Simulation summary

r2SCAN on r2SCAN+rVV10 geometries gives a C atom (in a molecule with no bond to the surface; bonded to 2 H, O and C; one of 4 alike) of intact adsorbed Si(OEt)4 on amorphous SiO₂ with a surface OH density of 4.1 nm⁻² (coverage = 0.69/nm2) (remark: one small patch, and a learned potential made the glass; the surface is metastable, as it has a lower form) a Bader charge of C (ground state) of 0.45 e, a Bader charge of C (with the core hole, counting its charge) of -0.55 e, an adsorbate's gain of Bader electrons with the core hole (which overstates the charge transfer) of 0.04 and a range of the initial-state C 1s shifts over the like atoms (highest less lowest) of 0.51 eV.
r2SCAN on r2SCAN+rVV10 geometries gives a C atom (bonded to 3 H and Ga, and to Mo of the surface) of intact adsorbed GaMe3 on (110) surface of molybdenum with a 2×1 superstructure of oxygen in threefold hollows at half-monolayer coverage (coverage = 0.89/nm2) (remark: at best metastable, as a reacted form is lower) a Bader charge of C (ground state) of -0.55 e, a Bader charge of C (with the core hole, counting its charge) of -1.26 e and an adsorbate's gain of Bader electrons with the core hole (which overstates the charge transfer) of 0.47.